Task: estimate the PBEsol on r2SCAN+rVV10 geometries result for a rutile TiO2 supercell (8 formula units) containing 2 oxygen vacancies and 2 Zn substituting for Ti (space group P1, lowest-energy configuration sampled, fully relaxed at zero pressure, a ≤ b in the parent rutile frame) (remark: not checked against measurements; the rutile cell is probably only metastable).
Answer: mean Born effective charge of Zn along a 1.93 e, mean Born effective charge of Zn along b 1.98 e, mean Born effective charge of Zn along c 2.67 e, mean Born effective charge of Ti along a 5.50 e, mean Born effective charge of Ti along b 5.46 e and mean Born effective charge of Ti along c 5.81 e